Simulation summary

Q: What does rev-vdW-DF2//r2SCAN+rVV10 give for the reaction [C4H10O3P]H* + Hf(OtBu)4 → [C4H10O3P]Hf(OtBu)3* + tBuOH (Hf(OtBu)4 = tetrakis(tert-butoxo)hafnium) at a full inhibitor layer of butylphosphonic acid (bound by BuPO3H2 → PC4H10O3* + ½ H2; 5.4 per nm²), less one molecule per cell, on W(110) (clean surface) (1.48 nm² periodic slab model) (remark: not checked against measurements; a higher saddle may lie on the way; an inhibitor lifts off the surface, over an unknown barrier; an unconfirmed saddle; the reference layer relaxed to a lower form)?
A: The transition-state energy (relative to the separated reactants) is 0.53 eV and the activation barrier (from the adsorbed state) is 1.21 eV.

Task: estimate the r2SCAN+rVV10 result for the reaction [C6H5N]H* + Hf(NMe2)4 → [C6H5N]Hf(NMe2)3* + HNMe2 (Hf(NMe2)4 = tetrakis(dimethylamido)hafnium) at a full inhibitor layer of aniline (bound by aniline + OH* → C6H6N* + H2O; 4.5 per nm²), less one molecule per cell, on amorphous Al₂O₃ with 7.2 OH/nm² (1.11 nm² periodic slab model) (remark: not checked against measurements; one patch of a glass that a learned potential made; the slab has a lower form).
Answer: transition-state energy (relative to the separated reactants) 0.97 eV, activation barrier (from the adsorbed state) 1.73 eV, reaction energy (from the separated reactants to the adsorbed products) 0.54 eV and reaction energy (from the separated reactants to the separated products) 0.34 eV